DFT results

Q: What does PBE0 give for AsAuGe (space group R3m) (same cell size and shape as AuSiAs)?
A: The theoretical band gap is 1.43 eV.

Q: What does r2SCAN give for ordered Sn0.5Ge0.5 (space group Pmna) (under uniaxial strain of -1% in the [010] direction)?
A: The atomic volume is 28.5 Å3/atom.

Q: What does r2SCAN give for CSi5 (space group Imm2)?
A: The density is 2.586 g/cm³, the average distance from each atom to its closest neighbor is 2.063 angstrom, the cell length a is 3.555 angstrom, the cell length b is 10.81 angstrom, the lattice parameter c is 5.092 angstrom and the mean distance d_avg of the 4 nearest atoms from the C site is 1.976 angstrom.

Q: What does HSE06 give for CSi5Ti8 (space group I-4)?
A: The DOS within ~0.4 eV of EF is 0.459 states/eV per atom.

Q: What does HSE06 give for MgY3O (space group Pm-3m)?
A: The theoretical band gap is 0.00 eV.

Task: estimate the PBEsol result for SrMg2Ti2O7 (space group Imm2) (-2% uniaxial strain along [100]).
Answer: static relative permittivity 116.5

Task: estimate the r2SCAN result for scandium digermanide (ScGe2) (space group Cmcm).
Answer: cell length a 3.874 angstrom, cell length b 15.03 angstrom, lattice parameter c 3.788 angstrom, density 5.729 g/cm³, average distance from each atom to its closest neighbor 2.681 angstrom and minimum first-shell coordination distance d_min of Ge 2.534 angstrom

Task: estimate the LDA result for BiCdNaSr (space group F-43m).
Answer: enthalpy of formation -0.54 eV atom⁻¹

Task: estimate the r2SCAN+rVV10 result for CoMn (space group Pm-3m).
Answer: total magnetic moment per atom 2.02 Bohr magnetons per atom

Q: What does PBEsol give for BaBeSbH (space group P3m1)?
A: The electron effective mass m* is 0.96 mₑ.

Task: estimate the r2SCAN result for ordered CaSe0.25Te0.75 (space group Cmmm).
Answer: enthalpy of formation -2.00 eV atom⁻¹

Q: What does r2SCAN+SOC give for GeI6RbSb (space group P312)?
A: The enthalpy of formation is -0.79 eV atom⁻¹.